Simulation summary

C15 TiCo2 in Fd-3m, Nb substituting for Ti, 1 in 8 by MACE-MPA-0 (machine-learned potential) -> substitution energy 0.47 eV
ScPdAuAg in I-4m2, (100) slab, 8.0 Å slab by r2SCAN+D3(BJ) -> density of electronic states g(E) within roughly 0.2 eV on either side of the Fermi level 0.704 states/eV per atom
NaZr2AsTe2 in R-3m, Hf_Zr defect, substituted fraction x = 1/8 by MS0 -> density of electronic states g(E) within roughly 0.4 eV on either side of the Fermi level 0.286 states/eV per atom
HfSnGe2O8 in Pm, F_O defect (site 6 of 8), substituted fraction x = 1/32 by PBEsol -> substitution energy 0.13 eV
BaInSnH in P3m1 by HSE06 -> length of lattice vector a 4.770 angstrom, lattice parameter c 5.430 angstrom
SrCa2Zn2 in C2/m, Ba_Sr defect, substituted fraction x = 1/5 by vdW-DF2 (remark: doubtful: it includes the strain energy of another functional's geometry) -> substitution energy 0.14 eV
RbK3Au2P2 in Pm, neutral Au_K defect (site 3 of 3), 32-atom cell, μi = μi(pure element) by r2SCAN+D3(BJ) -> E_f 1.47 eV
strontium yttrate in Fd-3m by PBEsol -> ΔEf -3.41 eV atom⁻¹
RuCu8Al3 in P3m1, Au_Cu defect (site 1 of 8), 12.5% Au doping by r2SCAN -> density of electronic states g(E) within roughly 0.4 eV on either side of the Fermi level 0.380 states/eV per atom
BaAu4As2 in C2/m by r2SCAN -> density of electronic states g(E) within roughly 0.2 eV on either side of the Fermi level 0.254 states/eV per atom
ruthenium monohydride in Fm-3m, (110) slab, 5.6 Å slab by r2SCAN+SOC -> work function φ 4.43 eV
NbRh3 in Pm-3m, (311) surface, 5.8 Å film by r2SCAN -> work function φ 4.22 eV
paramontroseite vanadium(IV) oxide in Pnma, Sn_V defect, substituted fraction x = 1/8 by HISS (remark: doubtful: the cell isn't fully relaxed) -> total spin moment per cell 7 Bohr magnetons, largest on-site spin moment 0.877 Bohr magnetons
InAl2B2As5 in Cm, (010) surface, 5.6 Å film by HSE06 -> surface energy 0.74 J/m²
Ta4AlGe in I422, Bi_Ge defect, substituted fraction x = 1/4 by r2SCAN -> substitution energy 3.63 eV
CaLaAgSi3 in Fmmm, Ga_Si defect (site 1 of 2), substituted fraction x = 1/12 by BEEF-vdW -> density of electronic states g(E) within roughly 0.4 eV on either side of the Fermi level 0.379 states/eV per atom
Y6Co2Zn in Immm by HSE12s -> density of electronic states g(E) within roughly 0.4 eV on either side of the Fermi level 0.798 states/eV per atom
CsCl-type PtAl by LDA -> density of electronic states g(E) within roughly 0.4 eV on either side of the Fermi level 0.339 states/eV per atom
MgSc3N in Pm-3m by HISS -> density of electronic states g(E) within roughly 0.4 eV on either side of the Fermi level 0.406 states/eV per atom
CaNi4O8 in R-3m by LDA -> density of electronic states g(E) within roughly 0.4 eV on either side of the Fermi level 0.626 states/eV per atom, spin polarization near the Fermi level 27.50 %, largest on-site spin moment 1.032 Bohr magnetons
RbAgH2Br4 in I222 by TM -> computed largest gap near EF 3.038 eV, computed energy gap between occupied and unoccupied states 3.038 eV
W2V2S2Te5Se in Cm by r2SCAN+D3(BJ) -> average nearest-neighbor distance around V (CN = 6) 2.590 angstrom
MnFe14Zn in Cmmm by PBEsol -> density of electronic states g(E) within roughly 0.4 eV on either side of the Fermi level 0.998 states/eV per atom, spin polarization near the Fermi level 29.41 %, largest on-site spin moment 2.227 Bohr magnetons
Sr2Ag4BiSb3 in C222, Ga_Sb defect (4-fold site), substituted fraction x = 1/9 by HSE06 (remark: doubtful: it includes the strain energy of another functional's geometry) -> substitution energy 0.42 eV
CdHg3S2Te2 in R3m, (11-20) slab, 6.6 Å slab by HSE06 -> computed VBM–CBM gap 1.66 eV
silver(I) tricyanomethanide in Ima2, Ge_N defect (site 1 of 2), substituted fraction x = 1/12 by DD-RSH-CAM -> computed energy gap between occupied and unoccupied states 2.119 eV, total spin moment per cell 1 Bohr magnetons, largest on-site spin moment 0.075 Bohr magnetons
Ti2IrPtCu2Al2 in P-4m2, Si_Al defect, substituted fraction x = 1/8 by r2SCAN -> length of lattice vector a 4.298 angstrom, lattice parameter c 6.076 angstrom, mean dopant-site bond length (CN = 8) 2.610 angstrom, change in average atomic volume -0.440 %
Cd2Zn3S2Se3 in Imm2, (100) surface, 4.0 Å film by r2SCAN -> surface energy 0.35 J/m²
Co2AgAl in P3m1, (11-20) slab, 8.1 Å slab by v2-sregTM -> work function φ 4.37 eV
W2Mo2S7Te in Pm, Br substituting for Te, 1 in 4 by rev-vdW-DF2 -> computed largest gap near EF 0.688 eV, computed energy gap between occupied and unoccupied states 0.000 eV
In6Al7 in R-3m, (10-11) surface, 4.8 Å film by mBEEF -> density of electronic states g(E) within roughly 0.2 eV on either side of the Fermi level 0.552 states/eV per atom
pseudo-hollandite TlCr5S8, neutral V_S defect (site 1 of 4), supercell of 28 atoms by HSE06 (remark: not the ground state) -> computed largest gap near EF 0.677 eV, computed energy gap between occupied and unoccupied states 0.238 eV, total spin moment per cell 32 Bohr magnetons, largest on-site spin moment 3.331 Bohr magnetons